DFT results

At the BLYP level, RhPt8 (I4/mmm) (remark: doubtful: it includes the strain energy of another functional's geometry) shows a formation energy from the elements of 0.09 eV atom⁻¹. According to DFT (PBEsol), RuIrNi3Al5 (Cm) has a formation energy from the elements of -0.56 eV atom⁻¹. At the r2SCAN-L level, Sr4OSe3 (P4/mmm) (remark: doubtful: it includes the strain energy of another functional's geometry) shows a formation energy from the elements of -2.25 eV atom⁻¹. At the BEEF-vdW level, Ag3Ga2AlSeS5 (P1) (remark: doubtful: it includes the strain energy of another functional's geometry) shows a formation energy from the elements of -0.62 eV atom⁻¹.